At the PBEsol level, SnGeSSe (R3m, #160) shows a bulk modulus B<sub>0</sub> of 49 GPa.

At the PBEsol level, zinc-blende CdS (F-43m) shows a volumetric mass density of 4.831 g cm⁻³, an average nearest-neighbour interatomic distance of 2.527 Å, an a of 5.835 Å and a mean distance d<sub>avg</sub> of the 4 nearest atoms from the Cd site of 2.527 Å. When CdS (F-43m) is measured, the density is 4.82 g/cm³ (cubic) and a = 5.81 Å (cubic).